rhombohedral sodium thioarsenite [R3c] / LDA / lowest optical phonon at the zone centre (negative if imaginary) 80.75 cm⁻¹